DFT results

When Ag3CuS2 [I41/a] (+0.8% biaxial strain in the (001) plane) is calculated with HSE06, the E_onset (α = 10 μm⁻¹) is 2.659 eV, the spectral reflectance at 589 nm is 28.58 %, the index of refraction at 589 nm is 3.295, the index of refraction at 193 nm is 1.978 and the Im(ñ) at 193 nm is 1.750.

When SiC2N4 [Pn-3m] (+1.2% biaxial strain in the (111) plane) is calculated with evGW@r2SCAN, the E_onset (α = 10 μm⁻¹) is 8.233 eV, the spectral reflectance at 589 nm is 3.989 %, the index of refraction at 589 nm is 1.499, the Im(ñ) at 589 nm is 0.000, the index of refraction at 193 nm is 1.707 and the Im(ñ) at 193 nm is 0.000.

We ran PBEsol on Sr2OTe [P4/nmm] (at a pressure of 4 GPa) and found that its E_onset (α = 10 μm⁻¹) is 2.953 eV, its spectral reflectance at 589 nm is 21.66 %, its index of refraction at 589 nm is 2.740, its Im(ñ) at 589 nm is 0.057, its index of refraction at 193 nm is 1.778 and its Im(ñ) at 193 nm is 1.790.

When ordered Sn0.5Si2.5N4 [Pm] (strained +6.75% in shear between [010] and [001]) is calculated with LAK, the E_onset (α = 10 μm⁻¹) is 5.330 eV, the spectral reflectance at 589 nm is 11.55 %, the index of refraction at 589 nm is 2.030, the Im(ñ) at 589 nm is 0.000, the index of refraction at 193 nm is 2.447 and the Im(ñ) at 193 nm is 0.355.

We ran DD-RSH-CAM on ZnO [F-43m] (strained +1.12% in shear between [110] and [001]) and found that its E_onset (α = 10 μm⁻¹) is 3.315 eV, its spectral reflectance at 589 nm is 11.85 %, its index of refraction at 589 nm is 2.050, its Im(ñ) at 589 nm is 0.000, its index of refraction at 193 nm is 1.879 and its Im(ñ) at 193 nm is 0.425. In experiments on unstrained ZnO (zincite, P63mc), the refractive index is 2.013 (at 589 nm).

When PbHfSe3 [Amm2] is calculated with TASK, the E_onset (α = 10 μm⁻¹) is 2.436 eV, the spectral reflectance at 589 nm is 30.44 %, the index of refraction at 589 nm is 3.461, the Im(ñ) at 589 nm is 0.046, the index of refraction at 193 nm is 1.519 and the Im(ñ) at 193 nm is 1.836.

We ran PBEsol on SrPb2Te3 [P-3m1] (constrained to the SrCa2Te3 lattice) and found that its E_onset (α = 10 μm⁻¹) is 1.810 eV, its spectral reflectance at 589 nm is 51.33 %, its index of refraction at 589 nm is 5.708, its Im(ñ) at 589 nm is 1.384, its index of refraction at 193 nm is 1.081 and its Im(ñ) at 193 nm is 1.465.

We ran HSE06 on GaAlSTeSe [P1] (-0.5% biaxial strain in the (100) plane) and found that its E_onset (α = 10 μm⁻¹) is 3.372 eV, its spectral reflectance at 589 nm is 20.87 %, its index of refraction at 589 nm is 2.682, its Im(ñ) at 589 nm is 0.000, its index of refraction at 193 nm is 2.447 and its Im(ñ) at 193 nm is 2.229.

We ran rev-vdW-DF2 on PbSnO2 [Pmmn] and found that its E_onset (α = 10 μm⁻¹) is 1.416 eV, its spectral reflectance at 589 nm is 22.23 %, its index of refraction at 589 nm is 2.670, its Im(ñ) at 589 nm is 0.514, its index of refraction at 193 nm is 1.783 and its Im(ñ) at 193 nm is 1.500.

We ran SG4 on Lu2Ge2O5 [P-3m1] and found that its E_onset (α = 10 μm⁻¹) is 2.150 eV, its spectral reflectance at 589 nm is 25.86 %, its index of refraction at 589 nm is 2.999, its Im(ñ) at 589 nm is 0.434, its index of refraction at 193 nm is 2.072 and its Im(ñ) at 193 nm is 1.510.

When stannite Cu2ZnGeS4 [I-42m] is calculated with r²SCAN, the E_onset (α = 10 μm⁻¹) is 1.857 eV, the spectral reflectance at 589 nm is 26.38 %, the index of refraction at 589 nm is 2.969, the Im(ñ) at 589 nm is 0.615, the index of refraction at 193 nm is 2.425 and the Im(ñ) at 193 nm is 1.553. In the lab, Cu2ZnGeS4 (phase not stated) shows a refractive index of 2.65 (at 886 nm, at photon energy 1.4 eV).

We ran HSE06+D3 on ScGaCl6 [C2] and found that its E_onset (α = 10 μm⁻¹) is 5.041 eV, its spectral reflectance at 589 nm is 8.739 %, its index of refraction at 589 nm is 1.839, its Im(ñ) at 589 nm is 0.000, its index of refraction at 193 nm is 2.035 and its Im(ñ) at 193 nm is 0.513.

When In4Al2Sb3As3 [P-4m2] is calculated with TASK, the E_onset (α = 10 μm⁻¹) is 2.215 eV, the spectral reflectance at 589 nm is 30.82 %, the index of refraction at 589 nm is 3.450, the index of refraction at 193 nm is 1.398 and the Im(ñ) at 193 nm is 2.498.

When RbScGaF7 [Amm2] is calculated with evGW0@r2SCAN, the E_onset (α = 10 μm⁻¹) is 10.67 eV, the spectral reflectance at 589 nm is 3.083 %, the index of refraction at 589 nm is 1.426, the Im(ñ) at 589 nm is 0.000, the index of refraction at 193 nm is 1.484 and the Im(ñ) at 193 nm is 0.000.

We ran r²SCAN on Pb2ScNbO6 [C2/m] and found that its E_onset (α = 10 μm⁻¹) is 3.671 eV, its spectral reflectance at 589 nm is 20.92 %, its index of refraction at 589 nm is 2.686, its Im(ñ) at 589 nm is 0.000, its index of refraction at 193 nm is 2.414 and its Im(ñ) at 193 nm is 1.724.

We ran HSE06 on Cd3MnS3Se [Amm2] and found that its E_onset (α = 10 μm⁻¹) is 3.432 eV, its spectral reflectance at 589 nm is 20.28 %, its index of refraction at 589 nm is 2.637, its Im(ñ) at 589 nm is 0.054, its index of refraction at 193 nm is 2.516 and its Im(ñ) at 193 nm is 1.235.

We ran HSE06 on Cu2CdSiS4 [Pmn21] (at 7.5 GPa) and found that its E_onset (α = 10 μm⁻¹) is 4.153 eV, its spectral reflectance at 589 nm is 18.57 %, its index of refraction at 589 nm is 2.514, its Im(ñ) at 589 nm is 0.000, its index of refraction at 193 nm is 2.643 and its Im(ñ) at 193 nm is 1.421.

We ran r²SCAN on Yb4Bi2O [I4/mmm] and found that its E_onset (α = 10 μm⁻¹) is 1.809 eV, its spectral reflectance at 589 nm is 33.94 %, its index of refraction at 589 nm is 3.590, its Im(ñ) at 589 nm is 0.818, its index of refraction at 193 nm is 1.467 and its Im(ñ) at 193 nm is 1.985.

We ran HSE06 on ordered Cs3Ta0.5Nb0.5S4 [P-43m] and found that its E_onset (α = 10 μm⁻¹) is 3.763 eV, its spectral reflectance at 589 nm is 11.84 %, its index of refraction at 589 nm is 2.049, its Im(ñ) at 589 nm is 0.000, its index of refraction at 193 nm is 2.341 and its Im(ñ) at 193 nm is 0.869.

We ran r2SCAN+rVV10 on LaBi2O4Cl [P4/mmm] ((001) plane strained biaxially by +1%) and found that its E_onset (α = 10 μm⁻¹) is 3.658 eV, its spectral reflectance at 589 nm is 18.24 %, its index of refraction at 589 nm is 2.489, its Im(ñ) at 589 nm is 0.065, its index of refraction at 193 nm is 2.494 and its Im(ñ) at 193 nm is 1.807.

We ran HSE06 on Ag6Si2O7 [P2/c] (uniaxial strain ε = +3% along [010]) and found that its E_onset (α = 10 μm⁻¹) is 2.855 eV, its spectral reflectance at 589 nm is 15.70 %, its index of refraction at 589 nm is 2.312, its Im(ñ) at 589 nm is 0.046, its index of refraction at 193 nm is 2.030 and its Im(ñ) at 193 nm is 0.777.

We ran GW (G₀W₀@HSE06) on K3Ag3SbAs [R3m] (at a pressure of 3 GPa) and found that its E_onset (α = 10 μm⁻¹) is 2.282 eV, its spectral reflectance at 589 nm is 31.44 %, its index of refraction at 589 nm is 3.515, its Im(ñ) at 589 nm is 0.349, its index of refraction at 193 nm is 1.154 and its Im(ñ) at 193 nm is 1.555.

When ordered ZnS0.75Te0.125Se0.125 [Pm] is calculated with r²SCAN, the E_onset (α = 10 μm⁻¹) is 3.871 eV, the spectral reflectance at 589 nm is 19.83 %, the index of refraction at 589 nm is 2.605, the Im(ñ) at 589 nm is 0.001, the index of refraction at 193 nm is 2.595 and the Im(ñ) at 193 nm is 2.002.

When K2Ti2O5 [C2/m] is calculated with B3LYP, the E_onset (α = 10 μm⁻¹) is 5.658 eV, the spectral reflectance at 589 nm is 8.695 %, the index of refraction at 589 nm is 1.836, the Im(ñ) at 589 nm is 0.000, the index of refraction at 193 nm is 2.342 and the Im(ñ) at 193 nm is 0.296.